Simulation summary

When [Cu(NH$_3$)(H$_2$O)$_4$]2+ (solvent: water) (square pyramidal, doublet) is calculated with ωB97M-V/SMD//B3LYP-D4 with no outer waters, the Wiberg bond order from Cu to ammonia is 0.30, the lowest Wiberg bond order from Cu to water is 0.08 and the highest Wiberg bond order from Cu to water is 0.17.
When [Cu(NH$_3$)$_2$(H$_2$O)$_4$]2+ (solvent: water) (octahedral, S = 1/2) is calculated with ωB97M-V/SMD//B3LYP-D4 with no outer waters, the Wiberg bond order from Cu to ammonia is 0.27, the lowest Wiberg bond order from Cu to water is 0.09 and the highest Wiberg bond order from Cu to water is 0.11.